Within r²SCAN+rVV10, the reaction Zr(acac)2* + F* + Hacac(g) → Zr(acac)3* + HF(g) at a top Zr atom (originally bonded to 6 F) on amorphous ZrF₄ (A = 1.39 nm² per surface cell) (remark: not checked against measurements; a state may be metastable; crowded by its periodic images; one site of one small amorphous model) is found to have a ΔE_rxn for the ligand-uptake step of 0.78 eV.

Al on Si's site with added H near the interface of nitrided SiO2 on the polar faces of 4H-SiC (5.8 Å into 4H-SiC from interface 1, Si face (0001) of 4H-SiC against nitrided SiO₂) was studied in HSE06 (remark: one site in one model), where its total spin magnetic moment (q = -1) equals 1 μ_B and its largest Hirshfeld atomic magnetic moment, on H, in charge state -1 equals 0.27 μ_B.

B at the Σ17 symmetric tilt GB in fcc Cu with boundary plane (410) and tilt axis [001] (interstitial, 3.79 solute atoms/nm²) was studied in r2SCAN, where its d_min(B-Cu) equals 2.10 Å, its q_Bader(B solute) equals -0.36 e and its GB expansion along the plane normal, referenced to the clean GB equals 0.14 Å.

Within PBEsol, the band of the antisymmetric C-H stretch of CH3 bonded to O (2 modes per cell) at the reacting site before the step OMe* → O* + CH3* (earlier: OMe is adsorbed alone) on uncovered (0001) face of ruthenium (A_cell = 1.0 nm²) (remark: not checked against measurements) is found to have an infrared intensity per cell for polarization perpendicular to the surface of 0.0 km/mol.

Within HSE06, a Ga dangling bond (backed by two As and one O) with Si in place of the Ga near the interface of Al2O3 on Ga-terminated GaAs(001) (in GaAs, 0.5 Å from the lower cation-terminated GaAs(001)/Al₂O₃ interface (no. 2)) (remark: one site in one model; one charge is only metastable; this method missed its lab check) is found to have a +2/+1 trap level above the GaAs valence band edge of -0.20 eV and a 0/-2 trap level above the GaAs valence band edge of 1.86 eV.

the elementary step HI* → H* + I* on the (110) surface of CoAl terminated by both Al and Co, pre-covered with 3.3 I per nm² (lateral cell area: 0.91 nm²) was studied in RPBE//rev-vdW-DF2 (remark: any barrier to entering the layer is left out; the saddle is mainly another motion than the bond's breaking), where its apparent activation barrier, referenced to the gas-phase reactant equals -0.11 eV.

An O atom (bonded to 2 In and 1 Ga at 1.82 to 2.13 Å) in amorphous ternary oxide containing indium and gallium in a mole ratio of 1 to 5 (pristine, quenched model 7) was studied in r²SCAN with semicore states (remark: such values missed their lab check; a learned potential made the glass), where its ¹⁷O quadrupole coupling C_Q (eQV_zz/h) equals 5.03 MHz.

gaseous HMe-amd (name: N,N'-dimethylacetamidine) was studied in G0W0@ωB97X-D3(BJ)//ωB97X-D3(BJ) (remark: not checked against measurements), where its IE of occupied level 14, numbered from the top with degenerate levels merged equals 22.1 eV, its IE of occupied level 15, numbered from the top with degenerate levels merged equals 23.9 eV, its IE of occupied level 16, numbered from the top with degenerate levels merged equals 27.0 eV and its IE of occupied level 17, numbered from the top with degenerate levels merged equals 29.3 eV.

A missing S atom in cubic ZnS (spin magnetic moments of 0 and 1 μB in charge states 0 and -1, respectively) was studied in HISS + one-dimensional multiphonon theory with HSE06 coupling (remark: other routes probably dominate; such values missed their lab check badly, and real capture can be far faster), where its direct non-radiative multiphonon capture cross-section for electrons at 300 K, defect initially in charge state 0 equals 1.3e-18 cm².

Within PBE0-D3(BJ)/SMD//B3LYP-D4, Si–O bond scission in aqueous Si(OH)₃-OSi(OSiH₃)₃, a molecular model of SiO₂, by H2O with the aid of H₃PO₄ (3 additional explicit H₂O, etchant at 1 mol L⁻¹, alternative pathway (associative) rather than the lowest found) (remark: this method missed its lab check) is found to have a Gibbs energy of activation at 25 °C taken as the largest increase from the reactants or any preceding minimum of 65.6 kJ mol⁻¹.

the reaction Rh(EtCp)(chd)* + H* → Rh(chd)* + EtCpH* on Rh(211) (EtCpH: 1-ethylcyclopentadiene, chd: 1,3-cyclohexadiene) was studied in optB88-vdW//rev-vdW-DF2 (remark: the same calculation in rev-vdW-DF2 missed its lab check; an adsorbate's ring lies on the surface, and has nearly left its metal; the path may rise further; only an estimate, as no saddle converged), where its activation energy relative to the separately adsorbed reactants equals 2.80 eV.

a shorted thin-film capacitor of wurtzite-structured AlN(0001) with Ti-terminated TiN(111) as top and bottom electrodes (8 cation planes thick, rock-salt TiN strained to fit the film, abrupt single-domain model, with 1/3 N removed for each outermost cation at its top interface, polarized toward the top interface) was studied in PBEsol on r²SCAN+rVV10 geometries (remark: not checked against measurements; sensitive to spin), where its through-thickness electric field in the film (positive along P, negative against it) equals -1.8 MV/cm.

Within r2SCAN, interstitial W in HfB2 (P6/mmm) (remark: not checked against measurements; may not be converged with the cell's size; it pushes an atom of B off its site) is found to have a solution energy of W relative to bulk W of 13.77 eV.

wurtzite-structure AlN containing 12.5 at.% strontium and 12.5 at.% hafnium relative to total cations (stress-free, Al₃₆Sr₆Hf₆N₄₈ SQS supercell, one configuration) was studied in HSE06 (remark: the same calculation in r2SCAN+rVV10 missed its lab check), where its ε_∞,⊥ equals 4.72 and its high-frequency relative permittivity ε_∞ along c equals 4.87.

Within HSE06, O interstitial in amorphous InGaZnO₄ (cooling rate 3 K/ps) (at a site where it rests at charge 0 as a peroxide ion, with O bonded to Zn at 2.08 Å, Ga at 2.20 Å, Zn at 2.21 Å, and O bonded to Ga at 1.93 Å, In at 2.20 Å) (remark: a learned potential made the glass; not checked against measurements, and a related check on crystals missed; a single hole may be bound too weakly; one site in one model; includes a lasting rearrangement of the glass) is found to have an effective correlation energy U of -0.65 eV.

Within HSE06 on r²SCAN geometries, an In atom (bonded to 5 O and 1 H; to 6 O without the defect; 2.10 Å from the defect) at an O vacancy holding two H (charge +2; as one H on metal and a hydroxyl; the missing O was bonded to 1 In and 3 Zn; nearest metals Zn at 1.9 Å, Zn at 2.0 Å, In at 2.2 Å, Zn at 2.2 Å and Zn at 2.8 Å) in amorphous ternary oxide containing indium and zinc in a mole ratio of 1 to 2 (remark: such values missed their lab check, which had only other elements; a learned potential made the glass) is found to have a ¹¹⁵In NQCC (C_Q) of 140 MHz.

Within HSE06 on r²SCAN geometries, a Ga atom (neighbours O at 1.91, 1.95, 2.00 and 2.06 Å; H at 1.67 Å; nearest metal Zn at 2.90 Å; 1.67 Å from the defect) at an O vacancy holding two H (charge +2; as one H on metal and a hydroxyl; the missing O was bonded to 1 In, 1 Ga and 1 Zn; nearest metals Zn at 1.9 Å, Ga at 2.1 Å, In at 2.9 Å, Ga at 3.3 Å and Ga at 3.3 Å) in amorphous oxide with a metal composition of In:Ga:Zn = 1:2:1 (remark: such values missed their lab check; a learned potential made the glass) is found to have a ⁷¹Ga quadrupole coupling C_Q (eQV_zz/h) of -9.7 MHz and an electric field gradient asymmetry parameter of 0.42.

Co on Mo's site in Mo3Al (Pm-3n) was studied in r2SCAN, where its partial charge on cobalt from Bader analysis equals -0.50 e, its Co site moment, m(Co) equals 1.50 μ_B, its defect relaxation volume equals -3.3 Å^3, its shortest Co-Mo interatomic distance equals 2.48 Å and its shortest Co-Al interatomic distance equals 2.71 Å.

A Ga atom (bonded to 4 O; 1.94 Å from the defect) at an O vacancy (charge +2; the missing O was bonded to 2 Ga and 2 Zn; nearest metals Ga at 1.9 Å, Zn at 2.4 Å, Ga at 2.4 Å, Zn at 2.5 Å and Zn at 3.6 Å) in amorphous oxide with a metal composition of In:Ga:Zn = 2:1:3 was studied in LAK on r²SCAN geometries (remark: such values missed their lab check; a learned potential made the glass; includes a lasting rearrangement of the glass), where its ⁷¹Ga quadrupole coupling C_Q (eQV_zz/h) equals 27.0 MHz.

Within HSE06-D3(BJ)//r²SCAN+rVV10, a neutral Sb atom on N's site in GaN(0001) with adsorbed H (H coverage of 3/4 monolayer, surface supercell of 1.05 nm²) (remark: r2SCAN+rVV10 missed its lab check; includes a rearrangement of the surface) is found to have an E_seg, 6th → 4th layer (negative if favorable) of -0.55 eV.

Within LAK on r²SCAN geometries, an O atom (bonded to 1 In and 2 Ga; 2.78 Å from the defect) at an O vacancy with one H 3.1 Å away (charge -1; as H on metal; the missing O was bonded to 3 Ga; the metals nearest to the vacant site are Ga at 1.6 Å, Ga at 2.3 Å, Ga at 2.6 Å, Ga at 3.0 Å and Zn at 3.2 Å) in amorphous oxide with a metal composition of In:Ga:Zn = 1:4:1 (remark: such values missed their lab check; a learned potential made the glass; it may ionize in a larger cell; metals trap two of the electrons, and in HSE06 such forms are almost never as stable as charge +1; includes a lasting rearrangement of the glass) is found to have a ¹⁷O quadrupole coupling C_Q (eQV_zz/h) of 5.13 MHz.

the homogeneous gas reaction WOF₄ + HF → W(OH)F₅ (addition route) was studied in ωB97X-D3(BJ) (ωB97X-V for some structures), where its entropy change from separated reactants to the transition state on the singlet potential energy surface at 298 K and 1 bar equals -140.1 J/(mol K) and its zero-point energy of the singlet transition state relative to the separated reactants equals 0.2 kJ mol⁻¹.

The etch step (*O)2Si(OH)2 + HF(g) + NH3(g) → (*O)SiF(OH)2 + *OH + NH3(g) (HF breaking the Si-O back bond, with NH3 as the proton's relay) on amorphous SiO₂ surface bearing 4.1 OH per square nanometre (four-coordinate silicon site, initial bond distances to oxygen 1.60, 1.63, 1.64 and 1.64 Å, 1.45 nm² cell) was studied in ωB97M-V//r²SCAN+rVV10 with a CCSD(T) cluster correction (remark: r2SCAN+rVV10 missed its lab check on barriers; a higher saddle may lie on the way; one patch of a glass that a learned potential made; one site of one small amorphous model; the saddle covers only a later part of the step; the saddle covers only part of the step; the surface is metastable, as it has a lower form), where its reverse barrier from the adsorbed products equals 0.19 eV.

A Si-on-Hf antisite adjacent to a Si-on-Hf antisite in Hf1 O4 Si1 (I4₁/amd, #141) (charge -1, spin 1/2, about C1 symmetry, nucleus: Si with 4 O at 1.60 to 1.68 Å, part of the defect, 2.89 Å from the atom with the most spin) was studied in HSE06 (remark: this charge is never the stable one; the isotropic part lacks core polarization), where its weakest principal silicon-29 hyperfine coupling equals 3.47 MHz, its intermediate-magnitude principal value of the ²⁹Si hyperfine tensor equals 8.83 MHz and its largest-magnitude principal value of the ²⁹Si hyperfine tensor equals 8.97 MHz.